DFT results

Task: estimate the hybrid DFT (HSE06) result for a Ge substitutional on P in zincblende InP (charge 0, spin 1/2, about C1 symmetry, nucleus: P with 4 In at 2.56 to 2.58 Å, 4.19 Å from the atom with the most spin) (remark: sensitive to the k-mesh).
Answer: net spin on the atom (in its Voronoi cell) 0.073 electrons, net s spin on the atom (in its PAW sphere) 0.002 electrons, net p spin on the atom (in its PAW sphere) 0.042 electrons and net d spin on the atom (in its PAW sphere) 0.001 electrons

Q: What does hybrid DFT (HSE06) give for the complex formed by substitutional Ga and a Ni interstitial in diamond cubic Si (charge 0, spin 1/2, about Cs symmetry, nucleus: Si with 1 Ni at 2.33 Å, 3 Si at 2.34 to 2.37 Å and 1 Ga at 2.55 Å, 2.33 Å from the atom with the most spin, mean of 2 alike)?
A: The net spin on the atom (in its Voronoi cell) is 0.065 electrons, the net s spin on the atom (in its PAW sphere) is 0.001 electrons and the net p spin on the atom (in its PAW sphere) is 0.024 electrons.

Task: estimate the r²SCAN on HSE06 geometries result for a Tc substitutional on Ti in rutile TiO2 (space group #136) (charge +1, spin 1, about C2 symmetry, nucleus: O with 2 Ti at 1.95 to 1.96 Å and 1 Tc at 1.99 Å, 1.99 Å from the atom with the most spin, mean of 2 alike).
Answer: net spin on the atom (in its Voronoi cell) 0.092 electrons

Q: What does PBEsol on HSE06 geometries give for a Ta substitutional on Si in 4H-SiC (space group #186) (4H polytype, charge 0, spin 1/2, on the quasi-cubic site of Si, about C1 symmetry, nucleus: Si with 4 C at 1.85 to 1.89 Å, 3.18 Å from the atom with the most spin, mean of 2 alike) (remark: not fully relaxed)?
A: The net spin on the atom (in its Voronoi cell) is 0.014 electrons.

Task: estimate the DD-PBE0 on HSE06 geometries result for substitutional Cd in diamond-cubic Ge (space group #227) (at the measured lattice, charge -1, spin 1/2, about Cs symmetry, nucleus: Ge with 3 Ge at 2.41 to 2.45 Å and 1 Cd at 2.52 Å, 4.12 Å from the atom with the most spin, mean of 2 alike) (remark: probably depends on the cell's size; sensitive to the k-mesh).
Answer: net spin on the atom (in its Voronoi cell) 0.035 electrons

Task: estimate the r²SCAN on HSE06 geometries result for a Ti substitutional on Ga in zincblende GaAs (charge -1, spin 1, about Td symmetry, nucleus: Ti with 4 As at 2.54 Å, part of the defect and with the most spin).
Answer: net spin on the atom (in its Voronoi cell) 1.639 electrons

Task: estimate the PBEsol on HSE06 geometries result for F on O's site next to P on Si's site in HfSiO4 (space group I41/amd) (charge -1, spin 1/2, about C1 symmetry, nucleus: Si with 4 O at 1.66 to 1.74 Å and 1 P at 2.45 Å, 2.45 Å from the atom with the most spin) (remark: this charge is never the stable one).
Answer: net spin on the atom (in its Voronoi cell) 0.034 electrons

Q: What does PBEsol on HSE06 geometries give for the complex formed by a Zr substitutional on Al and a H interstitial in wurtzite AlN (space group #186) (charge -1, spin 1/2, about Cs symmetry, nucleus: Zr with 1 H at 1.85 Å and 5 N at 2.09 to 2.81 Å, part of the defect and with the most spin)?
A: The net spin on the atom (in its Voronoi cell) is 0.429 electrons.

Task: estimate the hybrid DFT (HSE06) result for the complex formed by a Ga substitutional on Si and a Ga substitutional on Si in zincblende SiGe (an ordered alloy, charge -1, spin 1/2, about C2v symmetry, nucleus: Si with 4 Ge at 2.40 Å, 9.92 Å from the atom with the most spin, mean of 2 alike) (remark: the cell is far too small for this state).
Answer: net spin on the atom (in its Voronoi cell) 0.012 electrons, net p spin on the atom (in its PAW sphere) 0.005 electrons and net d spin on the atom (in its PAW sphere) 0.001 electrons

Q: What does hybrid DFT (HSE06) give for the complex formed by a Sn substitutional on Hf and an O self-interstitial in monoclinic HfO2 (charge +1, spin 1/2, about C1 symmetry, nucleus: Sn with 7 O at 2.03 to 2.40 Å, part of the defect, 2.84 Å from the atom with the most spin)?
A: The net spin on the atom (in its Voronoi cell) is 0.002 electrons, the net p spin on the atom (in its PAW sphere) is 0.001 electrons and the net d spin on the atom (in its PAW sphere) is 0.001 electrons.

Task: estimate the DD-PBE0 on HSE06 geometries result for Mg on In's site next to Mo on In's site in bixbyite In2O3 (space group Ia-3) (charge +1, spin 1/2, on the In site with 6 O at a mean 2.18 Å and the In site with 6 O at a mean 2.19 Å, about C1 symmetry, nucleus: Mo with 6 O at 1.81 to 2.20 Å, part of the defect and with the most spin).
Answer: net spin on the atom (in its Voronoi cell) 0.815 electrons

Q: What does r²SCAN on HSE06 geometries give for the complex formed by a La substitutional on Zr and a Ta substitutional on Zr in monoclinic ZrO2 (charge +1, spin 1/2, about C1 symmetry, nucleus: La with 7 O at 2.24 to 2.46 Å, part of the defect, 4.42 Å from the atom with the most spin) (remark: a lower, rearranged state exists)?
A: The net spin on the atom (in its Voronoi cell) is 0.019 electrons.

Task: estimate the hybrid DFT (HSE06) result for the complex formed by a La substitutional on Al and a H interstitial in corundum (Al2O3) (charge 0, spin 1/2, about C1 symmetry, nucleus: La with 9 O at 2.14 to 2.89 Å and 1 H at 2.82 Å, part of the defect, 2.82 Å from the atom with the most spin) (remark: this charge is never the stable one).
Answer: net spin on the atom (in its Voronoi cell) -0.003 electrons, net d spin on the atom (in its PAW sphere) -0.002 electrons and net f spin on the atom (in its PAW sphere) -0.001 electrons

Task: estimate the hybrid DFT (HSE06) result for the complex formed by a Si substitutional on Hf and a H interstitial in HfZrO4 (space group #7) (polar orthorhombic phase, Hf and Zr in alternate (001) planes, charge 0, spin 1/2, about C1 symmetry, nucleus: Hf with 7 O at 2.09 to 2.28 Å, 3.17 Å from the atom with the most spin) (remark: this charge is never the stable one).
Answer: net spin on the atom (in its Voronoi cell) 0.003 electrons and net d spin on the atom (in its PAW sphere) 0.003 electrons

Q: What does PBEsol on HSE06 geometries give for a Cu substitutional on Ga in zincblende GaP (space group #216) (charge -1, spin 1/2, about C1 symmetry, nucleus: P with 1 Cu at 2.29 Å and 3 Ga at 2.33 to 2.36 Å, 2.29 Å from the atom with the most spin)?
A: The net spin on the atom (in its Voronoi cell) is 0.086 electrons.

Task: estimate the DD-PBE0 on HSE06 geometries result for the complex formed by a F substitutional on O and a Ge substitutional on La in A-La2O3 (charge +1, spin 1/2, on the O site with 6 La at a mean 2.73 Å, about Cs symmetry, nucleus: La with 7 O at 2.36 to 2.78 Å, 3.92 Å from the atom with the most spin, mean of 2 alike) (remark: this charge is never the stable one).
Answer: net spin on the atom (in its Voronoi cell) 0.005 electrons

Q: What does DD-PBE0 on HSE06 geometries give for N on O's site next to a vacancy of O in cubic Y2O3 (space group Ia-3) (charge +2, spin 1/2, about C1 symmetry, nucleus: Y with 4 O at 2.16 to 2.24 Å and 1 N at 2.21 Å, 2.21 Å from the atom with the most spin)?
A: The net spin on the atom (in its Voronoi cell) is 0.026 electrons.

Q: What does r²SCAN on HSE06 geometries give for the complex formed by a N substitutional on O and a N substitutional on O in rutile SnO2 (space group #136) (charge -1, spin 1/2, about Cs symmetry, nucleus: Sn with 6 O at 2.04 to 2.07 Å, 4.7 Å from the atom with the most spin)?
A: The net spin on the atom (in its Voronoi cell) is -0.001 electrons.

Q: What does r²SCAN on HSE06 geometries give for the Mg–vacancy pair in cubic diamond (C) (charge -1, spin 3/2, about C2h symmetry, nucleus: C with 3 C at 1.50 to 1.51 Å and 1 Mg at 2.06 Å, 2.77 Å from the atom with the most spin, mean of 2 alike) (remark: the ground state is unsure)?
A: The net spin on the atom (in its Voronoi cell) is 0.236 electrons.

Task: estimate the r²SCAN on HSE06 geometries result for the complex formed by a La substitutional on Zr and an O-site vacancy in ZrSiO4 (space group #141) (charge -2, spin 1/2, about Cs symmetry, nucleus: La with 7 O at 2.33 to 2.60 Å, part of the defect, 3.49 Å from the atom with the most spin).
Answer: net spin on the atom (in its Voronoi cell) 0.117 electrons

Q: What does r²SCAN on HSE06 geometries give for the complex formed by a Si substitutional on B and a Si substitutional on B in zincblende BN (charge +1, spin 1/2, about C2v symmetry, nucleus: Si with 4 N at 1.70 to 1.73 Å, part of the defect and with the most spin, mean of 2 alike)?
A: The net spin on the atom (in its Voronoi cell) is 0.211 electrons.

Q: What does PBEsol on HSE06 geometries give for a Re substitutional on Ga in beta-Ga2O3 (charge +3, spin 1/2, on the Ga site with 6 O at a mean 2.00 Å, about Cs symmetry, nucleus: Re with 6 O at 1.86 to 2.02 Å, part of the defect and with the most spin)?
A: The net spin on the atom (in its Voronoi cell) is 0.669 electrons.

Task: estimate the r²SCAN on HSE06 geometries result for a Re substitutional on Si in α-quartz SiO2 (space group #154) (charge +1, spin 1, about C2 symmetry, nucleus: Si with 4 O at 1.59 to 1.66 Å, 3.24 Å from the atom with the most spin, mean of 2 alike).
Answer: net spin on the atom (in its Voronoi cell) 0.008 electrons